{"formula": "third transition state in the aqueous cleavage of the Si-N bond of SiF2-NH in the ring SiF2NH(SiH2NH) (a cluster model of silicon nitride) by water (helped by H3PO4)", "case": "3 further explicit waters, etchant at 1 mol/L, associative path; at this point: Si-O forms", "xc": "B3LYP-D4/C-PCM", "length of the Si–N bond to the leaving group [angstrom]": 1.744, "absolute value of the imaginary frequency [1/cm]": 97, "Si-O distance (forming bond) [angstrom]": 2.659, "entering group–reaction centre–leaving group angle [deg]": 80}
{"formula": "gas-phase reaction Si(CH3)2(N(CH3)2)2 + Si(NH2)(OSiH3)3 → Si(CH3)2(NH2)(N(CH3)2) + Si(OSiH3)3(N(CH3)2)", "case": "second reactant: a molecular model of an amino group on oxide; surface modeled: silicon oxynitride", "xc": "ωB97X-D3(BJ)", "d(Si–N) of the new bond in the first product [angstrom]": 1.73, "Mayer bond order (MBO) of the newly formed Si–N bond in the first product": 1.18, "first product's Hirshfeld charge on silicon [e]": 0.43, "d(Si–N) of the new bond in the second product [angstrom]": 1.69, "Mayer bond order (MBO) of the newly formed Si–N bond in the second product": 1.21, "reaction-site Si charge in product 2 (Hirshfeld partitioning) [e]": 0.57}